{"formula": "m-HfO2", "case": "C_O-Mg_Hf complex, lowest-energy configuration for each charge state", "xc": "HSE06", "remark": "the supercell may bias an open shell's anisotropy; not checked against measurements", "ΔE_f (q = 0) at a hydrostatic volume change ΔV/V_0 = -1.5% [meV]": 41, "ΔE_f (q = 0) at a hydrostatic volume change ΔV/V_0 = +1.5% [meV]": -21, "E_form(ε_biax = -2%) − E_form(ε_biax = 0), (001) plane, q = 0 [meV]": 1, "E_form(ε_biax = +2%) − E_form(ε_biax = 0), (001) plane, q = 0 [meV]": -105, "ΔE^f (q = 0, σ ∥ [100], ε = -1%) [meV]": 67, "ΔE^f (q = 0, σ ∥ [100], ε = +1%) [meV]": -62}
{"formula": "cassiterite (O2Sn)", "case": "In_Sn center, lowest-energy configuration for each charge state", "xc": "HSE06", "remark": "the supercell may bias an open shell's anisotropy; not checked against measurements", "ΔE_form at ε_vol = -1.5% (hydrostatic), q = +1, E_F at VBM [meV]": 130, "ΔE_form at ε_vol = +1.5% (hydrostatic), q = +1, E_F at VBM [meV]": -131, "formation enthalpy change of the defect in charge state +1 with -2% equibiaxial strain in the (001) plane, Fermi energy at the valence-band edge [meV]": 189, "formation enthalpy change of the defect in charge state +1 with +2% equibiaxial strain in the (001) plane, Fermi energy at the valence-band edge [meV]": -198, "change in defect formation energy at -1% strain under uniaxial stress along [100], charge state +1, Fermi level at the VBM [meV]": 14, "change in defect formation energy at +1% strain under uniaxial stress along [100], charge state +1, Fermi level at the VBM [meV]": -24}
{"formula": "diamond (C)", "case": "S_C center, lowest-energy configuration for each charge state", "xc": "HSE06", "ΔE_form at ε_vol = -1.5% (hydrostatic), q = +2, E_F at VBM [meV]": 335, "ΔE_form at ε_vol = +1.5% (hydrostatic), q = +2, E_F at VBM [meV]": -326, "strain-induced change in formation energy of the defect in charge state +2 with the Fermi level at the valence band maximum, most favourable orientation, (001) biaxial strain of -2% [meV]": 1080, "strain-induced change in formation energy of the defect in charge state +2 with the Fermi level at the valence band maximum, most favourable orientation, (001) biaxial strain of +2% [meV]": -254, "E_form(ε = -1%) − E_form(ε = 0), uniaxial σ ∥ [110], q = +2, E_F = E_V, lowest-energy orientation [meV]": 298, "E_form(ε = +1%) − E_form(ε = 0), uniaxial σ ∥ [110], q = +2, E_F = E_V, lowest-energy orientation [meV]": -65}
{"formula": "beta-Ga2O3", "sg": "C2/m, No. 12", "case": "Li_Ga-H_i complex, lowest-energy configuration for each charge state", "xc": "HSE06", "remark": "the supercell may bias an open shell's anisotropy; not checked against measurements", "ΔE_f (q = 0) at a hydrostatic volume change ΔV/V_0 = -1.5% [meV]": 43, "ΔE_f (q = 0) at a hydrostatic volume change ΔV/V_0 = +1.5% [meV]": -50, "E_form(ε_biax = -2%) − E_form(ε_biax = 0), (001) plane, q = 0 [meV]": 165, "E_form(ε_biax = +2%) − E_form(ε_biax = 0), (001) plane, q = 0 [meV]": -215, "ΔE^f (q = 0, σ ∥ [100], ε = -1%) [meV]": 63, "ΔE^f (q = 0, σ ∥ [100], ε = +1%) [meV]": -65}
{"formula": "monoclinic ZrO2", "sg": "P21/c", "case": "W on Zr's site, in its lowest form at each charge", "xc": "HSE06", "remark": "the supercell may bias an open shell's anisotropy; not checked against measurements", "ΔE_f (q = 0) at a hydrostatic volume change ΔV/V_0 = -1.5% [meV]": -60, "ΔE_f (q = 0) at a hydrostatic volume change ΔV/V_0 = +1.5% [meV]": 67, "E_form(ε_biax = -2%) − E_form(ε_biax = 0), (001) plane, q = 0 [meV]": -106, "E_form(ε_biax = +2%) − E_form(ε_biax = 0), (001) plane, q = 0 [meV]": 80, "ΔE^f (q = 0, σ ∥ [100], ε = -1%) [meV]": -9, "ΔE^f (q = 0, σ ∥ [100], ε = +1%) [meV]": 11}
{"formula": "sinoite (N2OSi2)", "case": "v_N-v_Si complex, lowest-energy configuration for each charge state", "xc": "HSE06", "remark": "the supercell may bias an open shell's anisotropy; not checked against measurements", "ΔE_form at ε_vol = -1.5% (hydrostatic), q = +1, E_F at VBM [meV]": -232, "ΔE_form at ε_vol = +1.5% (hydrostatic), q = +1, E_F at VBM [meV]": 211, "formation enthalpy change of the defect in charge state +1 with -2% equibiaxial strain in the (001) plane, Fermi energy at the valence-band edge [meV]": -97, "formation enthalpy change of the defect in charge state +1 with +2% equibiaxial strain in the (001) plane, Fermi energy at the valence-band edge [meV]": -167, "change in defect formation energy at -1% strain under uniaxial stress along [100], charge state +1, Fermi level at the VBM [meV]": -12, "change in defect formation energy at +1% strain under uniaxial stress along [100], charge state +1, Fermi level at the VBM [meV]": -12}
{"formula": "fluorite CaF2", "case": "v_F center, lowest-energy configuration for each charge state", "xc": "HSE06", "remark": "not checked against measurements", "ΔE_form at ε_vol = -1.5% (hydrostatic), q = -1, E_F at VBM [meV]": 74, "ΔE_form at ε_vol = +1.5% (hydrostatic), q = -1, E_F at VBM [meV]": -76, "formation enthalpy change of the defect in charge state -1 with -2% equibiaxial strain in the (001) plane, Fermi energy at the valence-band edge [meV]": 71, "formation enthalpy change of the defect in charge state -1 with +2% equibiaxial strain in the (001) plane, Fermi energy at the valence-band edge [meV]": -273, "change in defect formation energy at -1% strain under uniaxial stress along [110], charge state -1, Fermi level at the VBM [meV]": 13, "change in defect formation energy at +1% strain under uniaxial stress along [110], charge state -1, Fermi level at the VBM [meV]": -34}
{"formula": "wurtzite OZn", "case": "Cu_Zn-Li_Zn complex, lowest-energy configuration for each charge state", "xc": "HSE06", "remark": "not checked against measurements", "ΔE_form at ε_vol = -1.5% (hydrostatic), q = -1, E_F at VBM [meV]": -53, "ΔE_form at ε_vol = +1.5% (hydrostatic), q = -1, E_F at VBM [meV]": 42, "formation enthalpy change of the defect in charge state -1 with -2% equibiaxial strain in the (001) plane, Fermi energy at the valence-band edge [meV]": -105, "formation enthalpy change of the defect in charge state -1 with +2% equibiaxial strain in the (001) plane, Fermi energy at the valence-band edge [meV]": 27, "E_form(ε = -1%) − E_form(ε = 0), uniaxial σ ∥ [100], q = -1, E_F = E_V, lowest-energy orientation [meV]": -27, "E_form(ε = +1%) − E_form(ε = 0), uniaxial σ ∥ [100], q = -1, E_F = E_V, lowest-energy orientation [meV]": -13}
{"formula": "HfZrO4", "sg": "Pc", "case": "Al on Hf's site next to a vacancy of O, an ordered alloy, in its lowest form at each charge", "xc": "HSE06", "remark": "not checked against measurements", "ΔE_form at ε_vol = -1.5% (hydrostatic), q = -1, E_F at VBM [meV]": -133, "ΔE_form at ε_vol = +1.5% (hydrostatic), q = -1, E_F at VBM [meV]": 111, "formation enthalpy change of the defect in charge state -1 with -2% equibiaxial strain in the (001) plane, Fermi energy at the valence-band edge [meV]": -253, "formation enthalpy change of the defect in charge state -1 with +2% equibiaxial strain in the (001) plane, Fermi energy at the valence-band edge [meV]": 51, "change in defect formation energy at -1% strain under uniaxial stress along [100], charge state -1, Fermi level at the VBM [meV]": -34, "change in defect formation energy at +1% strain under uniaxial stress along [100], charge state -1, Fermi level at the VBM [meV]": 14}
{"formula": "quartz-type GeO2", "case": "H_i center, lowest-energy configuration for each charge state", "xc": "HSE06", "remark": "not checked against measurements", "ΔE_form at ε_vol = -1.5% (hydrostatic), q = +1, E_F at VBM [meV]": -4, "ΔE_form at ε_vol = +1.5% (hydrostatic), q = +1, E_F at VBM [meV]": 4, "formation enthalpy change of the defect in charge state +1 with -2% equibiaxial strain in the (001) plane, Fermi energy at the valence-band edge [meV]": -16, "formation enthalpy change of the defect in charge state +1 with +2% equibiaxial strain in the (001) plane, Fermi energy at the valence-band edge [meV]": 29, "E_form(ε = -1%) − E_form(ε = 0), uniaxial σ ∥ [100], q = +1, E_F = E_V, lowest-energy orientation [meV]": -18, "E_form(ε = +1%) − E_form(ε = 0), uniaxial σ ∥ [100], q = +1, E_F = E_V, lowest-energy orientation [meV]": -9}
{"formula": "cuprite Cu2O", "case": "Mg_Cu center, lowest-energy configuration for each charge state", "xc": "HSE06", "remark": "not checked against measurements", "ΔE_form at ε_vol = -1.5% (hydrostatic), q = +1, E_F at VBM [meV]": -114, "ΔE_form at ε_vol = +1.5% (hydrostatic), q = +1, E_F at VBM [meV]": 92, "strain-induced change in formation energy of the defect in charge state +1 with the Fermi level at the valence band maximum, most favourable orientation, (001) biaxial strain of -2% [meV]": -64, "strain-induced change in formation energy of the defect in charge state +1 with the Fermi level at the valence band maximum, most favourable orientation, (001) biaxial strain of +2% [meV]": 102, "E_form(ε = -1%) − E_form(ε = 0), uniaxial σ ∥ [110], q = +1, E_F = E_V, lowest-energy orientation [meV]": -8, "E_form(ε = +1%) − E_form(ε = 0), uniaxial σ ∥ [110], q = +1, E_F = E_V, lowest-energy orientation [meV]": 18}
{"formula": "bixbyite In2O3", "case": "Pd_In center, lowest-energy configuration for each charge state", "xc": "HSE06", "remark": "the supercell may bias an open shell's anisotropy; not checked against measurements", "ΔE_f (q = 0) at a hydrostatic volume change ΔV/V_0 = -1.5% [meV]": -60, "ΔE_f (q = 0) at a hydrostatic volume change ΔV/V_0 = +1.5% [meV]": 57, "strain-induced change in formation energy of the defect in charge state 0, most favourable orientation, (001) biaxial strain of -2% [meV]": -122, "strain-induced change in formation energy of the defect in charge state 0, most favourable orientation, (001) biaxial strain of +2% [meV]": 6, "change in defect formation energy at -1% strain under uniaxial stress along [110] for charge state 0, most favorable orientation [meV]": -46, "change in defect formation energy at +1% strain under uniaxial stress along [110] for charge state 0, most favorable orientation [meV]": -11}
{"formula": "BN", "sg": "F-43m, No. 216", "case": "B_N center, lowest-energy configuration for each charge state", "xc": "HSE06", "remark": "the spin is unsure; not checked against measurements", "ΔE_f (q = 0) at a hydrostatic volume change ΔV/V_0 = -1.5% [meV]": 170, "ΔE_f (q = 0) at a hydrostatic volume change ΔV/V_0 = +1.5% [meV]": -169, "strain-induced change in formation energy of the defect in charge state 0, most favourable orientation, (001) biaxial strain of -2% [meV]": 158, "strain-induced change in formation energy of the defect in charge state 0, most favourable orientation, (001) biaxial strain of +2% [meV]": -437, "change in defect formation energy at -1% strain under uniaxial stress along [110] for charge state 0, most favorable orientation [meV]": 73, "change in defect formation energy at +1% strain under uniaxial stress along [110] for charge state 0, most favorable orientation [meV]": -142}
{"formula": "4H-CSi", "case": "Be_Si center, lowest-energy configuration for each charge state", "xc": "HSE06", "remark": "not checked against measurements", "ΔE_form at ε_vol = -1.5% (hydrostatic), q = -2, E_F at VBM [meV]": -14, "ΔE_form at ε_vol = +1.5% (hydrostatic), q = -2, E_F at VBM [meV]": 8, "formation enthalpy change of the defect in charge state -2 with -2% equibiaxial strain in the (001) plane, Fermi energy at the valence-band edge [meV]": -212, "formation enthalpy change of the defect in charge state -2 with +2% equibiaxial strain in the (001) plane, Fermi energy at the valence-band edge [meV]": -188, "E_form(ε = -1%) − E_form(ε = 0), uniaxial σ ∥ [100], q = -2, E_F = E_V, lowest-energy orientation [meV]": -143, "E_form(ε = +1%) − E_form(ε = 0), uniaxial σ ∥ [100], q = -2, E_F = E_V, lowest-energy orientation [meV]": -71}
{"formula": "w-AlN", "case": "H_i center, lowest-energy configuration for each charge state", "xc": "HSE06", "remark": "not checked against measurements", "ΔE_form at ε_vol = -1.5% (hydrostatic), q = +1, E_F at VBM [meV]": 108, "ΔE_form at ε_vol = +1.5% (hydrostatic), q = +1, E_F at VBM [meV]": -106, "formation enthalpy change of the defect in charge state +1 with -2% equibiaxial strain in the (001) plane, Fermi energy at the valence-band edge [meV]": 14, "formation enthalpy change of the defect in charge state +1 with +2% equibiaxial strain in the (001) plane, Fermi energy at the valence-band edge [meV]": 10, "change in defect formation energy at -1% strain under uniaxial stress along [100], charge state +1, Fermi level at the VBM [meV]": -4, "change in defect formation energy at +1% strain under uniaxial stress along [100], charge state +1, Fermi level at the VBM [meV]": 2}
{"formula": "wurtzite GaN", "case": "Mo_Ga center, lowest-energy configuration for each charge state", "xc": "HSE06", "remark": "not checked against measurements", "ΔE_form at ε_vol = -1.5% (hydrostatic), q = +2, E_F at VBM [meV]": 99, "ΔE_form at ε_vol = +1.5% (hydrostatic), q = +2, E_F at VBM [meV]": -96, "formation enthalpy change of the defect in charge state +2 with -2% equibiaxial strain in the (001) plane, Fermi energy at the valence-band edge [meV]": 377, "formation enthalpy change of the defect in charge state +2 with +2% equibiaxial strain in the (001) plane, Fermi energy at the valence-band edge [meV]": -101, "E_form(ε = -1%) − E_form(ε = 0), uniaxial σ ∥ [100], q = +2, E_F = E_V, lowest-energy orientation [meV]": 128, "E_form(ε = +1%) − E_form(ε = 0), uniaxial σ ∥ [100], q = +2, E_F = E_V, lowest-energy orientation [meV]": 0}
{"formula": "MgO", "sg": "Fm-3m", "case": "B on Mg's site next to a vacancy of Mg, in its lowest form at each charge", "xc": "HSE06", "remark": "not checked against measurements", "ΔE_form at ε_vol = -1.5% (hydrostatic), q = +1, E_F at VBM [meV]": 77, "ΔE_form at ε_vol = +1.5% (hydrostatic), q = +1, E_F at VBM [meV]": -88, "strain-induced change in formation energy of the defect in charge state +1 with the Fermi level at the valence band maximum, most favourable orientation, (001) biaxial strain of -2% [meV]": 42, "strain-induced change in formation energy of the defect in charge state +1 with the Fermi level at the valence band maximum, most favourable orientation, (001) biaxial strain of +2% [meV]": -250, "E_form(ε = -1%) − E_form(ε = 0), uniaxial σ ∥ [110], q = +1, E_F = E_V, lowest-energy orientation [meV]": 7, "E_form(ε = +1%) − E_form(ε = 0), uniaxial σ ∥ [110], q = +1, E_F = E_V, lowest-energy orientation [meV]": -49}
{"formula": "α-Al2O3", "sg": "R-3c", "case": "Y on Al's site, in its lowest form at each charge", "xc": "HSE06", "remark": "the supercell may bias an open shell's anisotropy; not checked against measurements", "ΔE_form at ε_vol = -1.5% (hydrostatic), q = +1, E_F at VBM [meV]": 345, "ΔE_form at ε_vol = +1.5% (hydrostatic), q = +1, E_F at VBM [meV]": -340, "formation enthalpy change of the defect in charge state +1 with -2% equibiaxial strain in the (001) plane, Fermi energy at the valence-band edge [meV]": 896, "formation enthalpy change of the defect in charge state +1 with +2% equibiaxial strain in the (001) plane, Fermi energy at the valence-band edge [meV]": -723, "E_form(ε = -1%) − E_form(ε = 0), uniaxial σ ∥ [100], q = +1, E_F = E_V, lowest-energy orientation [meV]": 133, "E_form(ε = +1%) − E_form(ε = 0), uniaxial σ ∥ [100], q = +1, E_F = E_V, lowest-energy orientation [meV]": -142}
{"formula": "C54 TiSi2", "sg": "Fddd", "case": "Mo on Ti's site", "xc": "PBEsol", "remark": "not checked against measurements", "ΔE^f (hydrostatic, ΔV/V_0 = -1.5%) [meV]": -36, "ΔE^f (hydrostatic, ΔV/V_0 = +1.5%) [meV]": 38, "formation energy relative to the unstrained crystal at -2% biaxial strain in the (001) plane [meV]": -86, "formation energy relative to the unstrained crystal at +2% biaxial strain in the (001) plane [meV]": 76, "ΔE^f (σ ∥ [100], ε = -1%) [meV]": -17, "ΔE^f (σ ∥ [100], ε = +1%) [meV]": 17}
{"formula": "rock-salt ZrN", "sg": "Fm-3m", "case": "Ag on Zr's site", "xc": "PBEsol", "remark": "not checked against measurements", "ΔE^f (hydrostatic, ΔV/V_0 = -1.5%) [meV]": 58, "ΔE^f (hydrostatic, ΔV/V_0 = +1.5%) [meV]": -60, "formation energy relative to the unstrained crystal at -2% biaxial strain in the (001) plane [meV]": 81, "formation energy relative to the unstrained crystal at +2% biaxial strain in the (001) plane [meV]": -172, "ΔE^f (σ ∥ [100], ε = -1%) [meV]": 18, "ΔE^f (σ ∥ [100], ε = +1%) [meV]": -34}
{"formula": "zinc blende GaP", "sg": "F-43m, No. 216", "case": "O_P-v_Ga complex, lowest-energy configuration for each charge state", "xc": "HSE06", "remark": "not checked against measurements", "ΔE_form at ε_vol = -1.5% (hydrostatic), q = -1, E_F at VBM [meV]": -198, "ΔE_form at ε_vol = +1.5% (hydrostatic), q = -1, E_F at VBM [meV]": 172, "strain-induced change in formation energy of the defect in charge state -1 with the Fermi level at the valence band maximum, most favourable orientation, (001) biaxial strain of +2% [meV]": 39, "E_form(ε = -1%) − E_form(ε = 0), uniaxial σ ∥ [110], q = -1, E_F = E_V, lowest-energy orientation [meV]": -202, "E_form(ε = +1%) − E_form(ε = 0), uniaxial σ ∥ [110], q = -1, E_F = E_V, lowest-energy orientation [meV]": -13}
{"formula": "GaInO4Zn", "sg": "P2/m, No. 10", "case": "Hf_In-O_i complex, ordered cations, ground-state configuration in each charge state", "xc": "HSE06", "remark": "not checked against measurements", "ΔE_form at ε_vol = -1.5% (hydrostatic), q = -1, E_F at VBM [meV]": 48, "ΔE_form at ε_vol = +1.5% (hydrostatic), q = -1, E_F at VBM [meV]": -49, "formation enthalpy change of the defect in charge state -1 with -2% equibiaxial strain in the (001) plane, Fermi energy at the valence-band edge [meV]": 335, "formation enthalpy change of the defect in charge state -1 with +2% equibiaxial strain in the (001) plane, Fermi energy at the valence-band edge [meV]": -346, "change in defect formation energy at -1% strain under uniaxial stress along [100], charge state -1, Fermi level at the VBM [meV]": 19, "change in defect formation energy at +1% strain under uniaxial stress along [100], charge state -1, Fermi level at the VBM [meV]": -16}
{"formula": "face-centered cubic Rh", "case": "Co_Rh center", "xc": "PBEsol", "remark": "this method missed its lab check", "ΔE^f (hydrostatic, ΔV/V_0 = -1.5%) [meV]": -71, "ΔE^f (hydrostatic, ΔV/V_0 = +1.5%) [meV]": 64, "formation energy relative to the unstrained crystal at -2% biaxial strain in the (111) plane [meV]": -164, "formation energy relative to the unstrained crystal at +2% biaxial strain in the (111) plane [meV]": 106, "ΔE^f (σ ∥ [100], ε = -1%) [meV]": -20, "ΔE^f (σ ∥ [100], ε = +1%) [meV]": 15}
{"formula": "cubic O3Y2", "sg": "Ia-3, No. 206", "case": "Hf_Y center, lowest-energy configuration for each charge state", "xc": "HSE06", "remark": "not checked against measurements", "ΔE_form at ε_vol = -1.5% (hydrostatic), q = -1, E_F at VBM [meV]": -10, "ΔE_form at ε_vol = +1.5% (hydrostatic), q = -1, E_F at VBM [meV]": -2, "strain-induced change in formation energy of the defect in charge state -1 with the Fermi level at the valence band maximum, most favourable orientation, (001) biaxial strain of -2% [meV]": -42, "strain-induced change in formation energy of the defect in charge state -1 with the Fermi level at the valence band maximum, most favourable orientation, (001) biaxial strain of +2% [meV]": -82, "E_form(ε = -1%) − E_form(ε = 0), uniaxial σ ∥ [110], q = -1, E_F = E_V, lowest-energy orientation [meV]": -49, "E_form(ε = +1%) − E_form(ε = 0), uniaxial σ ∥ [110], q = -1, E_F = E_V, lowest-energy orientation [meV]": -46}
{"formula": "zinc blende GeSi", "case": "B_Si-Sb_Si complex, ordered alloy, ground-state structure in each charge state", "xc": "HSE06", "remark": "not checked against measurements", "ΔE_f (q = 0) at a hydrostatic volume change ΔV/V_0 = -1.5% [meV]": -40, "ΔE_f (q = 0) at a hydrostatic volume change ΔV/V_0 = +1.5% [meV]": 38, "strain-induced change in formation energy of the defect in charge state 0, most favourable orientation, (001) biaxial strain of -2% [meV]": -76, "strain-induced change in formation energy of the defect in charge state 0, most favourable orientation, (001) biaxial strain of +2% [meV]": 55, "change in defect formation energy at -1% strain under uniaxial stress along [110] for charge state 0, most favorable orientation [meV]": -19, "change in defect formation energy at +1% strain under uniaxial stress along [110] for charge state 0, most favorable orientation [meV]": 10}
{"formula": "diamond cubic Si", "case": "N_Si-Sn_Si complex, lowest-energy configuration for each charge state", "xc": "HSE06", "ΔE_form at ε_vol = -1.5% (hydrostatic), q = +1, E_F at VBM [meV]": -129, "ΔE_form at ε_vol = +1.5% (hydrostatic), q = +1, E_F at VBM [meV]": 122, "strain-induced change in formation energy of the defect in charge state +1 with the Fermi level at the valence band maximum, most favourable orientation, (001) biaxial strain of -2% [meV]": -138, "strain-induced change in formation energy of the defect in charge state +1 with the Fermi level at the valence band maximum, most favourable orientation, (001) biaxial strain of +2% [meV]": 357, "E_form(ε = -1%) − E_form(ε = 0), uniaxial σ ∥ [110], q = +1, E_F = E_V, lowest-energy orientation [meV]": 14, "E_form(ε = +1%) − E_form(ε = 0), uniaxial σ ∥ [110], q = +1, E_F = E_V, lowest-energy orientation [meV]": 77}
{"formula": "CsCl-type AlRu", "case": "Co_Al center", "xc": "PBEsol", "remark": "not checked against measurements", "ΔE^f (hydrostatic, ΔV/V_0 = -1.5%) [meV]": -47, "ΔE^f (hydrostatic, ΔV/V_0 = +1.5%) [meV]": 46, "formation energy relative to the unstrained crystal at -2% biaxial strain in the (001) plane [meV]": -77, "formation energy relative to the unstrained crystal at +2% biaxial strain in the (001) plane [meV]": 58, "ΔE^f (σ ∥ [100], ε = -1%) [meV]": -12, "ΔE^f (σ ∥ [100], ε = +1%) [meV]": 10}
{"formula": "α-quartz O2Si", "case": "Re_Si center, lowest-energy configuration for each charge state", "xc": "HSE06", "remark": "the supercell may bias an open shell's anisotropy; not checked against measurements", "ΔE_form at ε_vol = -1.5% (hydrostatic), q = +1, E_F at VBM [meV]": 19, "ΔE_form at ε_vol = +1.5% (hydrostatic), q = +1, E_F at VBM [meV]": -14, "formation enthalpy change of the defect in charge state +1 with -2% equibiaxial strain in the (001) plane, Fermi energy at the valence-band edge [meV]": 17, "formation enthalpy change of the defect in charge state +1 with +2% equibiaxial strain in the (001) plane, Fermi energy at the valence-band edge [meV]": -11, "E_form(ε = -1%) − E_form(ε = 0), uniaxial σ ∥ [100], q = +1, E_F = E_V, lowest-energy orientation [meV]": -10, "E_form(ε = +1%) − E_form(ε = 0), uniaxial σ ∥ [100], q = +1, E_F = E_V, lowest-energy orientation [meV]": -4}
{"formula": "theta-Al2Cu", "case": "Mn_Al center", "xc": "PBEsol", "remark": "not checked against measurements", "ΔE^f (hydrostatic, ΔV/V_0 = -1.5%) [meV]": -42, "ΔE^f (hydrostatic, ΔV/V_0 = +1.5%) [meV]": 39, "formation energy relative to the unstrained crystal at -2% biaxial strain in the (001) plane [meV]": -28, "formation energy relative to the unstrained crystal at +2% biaxial strain in the (001) plane [meV]": -10, "ΔE^f (σ ∥ [100], ε = -1%) [meV]": -5, "ΔE^f (σ ∥ [100], ε = +1%) [meV]": 0}
{"formula": "beta-Si3N4", "sg": "P63/m", "case": "interstitial C, in its lowest form at each charge", "xc": "HSE06", "remark": "the supercell may bias an open shell's anisotropy; not checked against measurements", "ΔE_form at ε_vol = -1.5% (hydrostatic), q = -1, E_F at VBM [meV]": 111, "ΔE_form at ε_vol = +1.5% (hydrostatic), q = -1, E_F at VBM [meV]": -114, "formation enthalpy change of the defect in charge state -1 with -2% equibiaxial strain in the (001) plane, Fermi energy at the valence-band edge [meV]": 58, "formation enthalpy change of the defect in charge state -1 with +2% equibiaxial strain in the (001) plane, Fermi energy at the valence-band edge [meV]": -82, "E_form(ε = -1%) − E_form(ε = 0), uniaxial σ ∥ [100], q = -1, E_F = E_V, lowest-energy orientation [meV]": -28, "E_form(ε = +1%) − E_form(ε = 0), uniaxial σ ∥ [100], q = -1, E_F = E_V, lowest-energy orientation [meV]": -44}
{"formula": "CaF2-type CoSi2", "case": "Mn_Co center", "xc": "PBEsol", "remark": "not checked against measurements", "ΔE^f (hydrostatic, ΔV/V_0 = -1.5%) [meV]": 58, "ΔE^f (hydrostatic, ΔV/V_0 = +1.5%) [meV]": -58, "formation energy relative to the unstrained crystal at -2% biaxial strain in the (001) plane [meV]": 32, "formation energy relative to the unstrained crystal at +2% biaxial strain in the (001) plane [meV]": -79, "ΔE^f (σ ∥ [100], ε = -1%) [meV]": 7, "ΔE^f (σ ∥ [100], ε = +1%) [meV]": -12}
{"formula": "α-BeO", "case": "H_i-H_i complex, lowest-energy configuration for each charge state", "xc": "HSE06", "remark": "the pair may not be bound; not checked against measurements", "ΔE_form at ε_vol = -1.5% (hydrostatic), q = -2, E_F at VBM [meV]": 294, "ΔE_form at ε_vol = +1.5% (hydrostatic), q = -2, E_F at VBM [meV]": -290, "formation enthalpy change of the defect in charge state -2 with -2% equibiaxial strain in the (001) plane, Fermi energy at the valence-band edge [meV]": 527, "formation enthalpy change of the defect in charge state -2 with +2% equibiaxial strain in the (001) plane, Fermi energy at the valence-band edge [meV]": -791, "E_form(ε = -1%) − E_form(ε = 0), uniaxial σ ∥ [100], q = -2, E_F = E_V, lowest-energy orientation [meV]": 113, "E_form(ε = +1%) − E_form(ε = 0), uniaxial σ ∥ [100], q = -2, E_F = E_V, lowest-energy orientation [meV]": -148}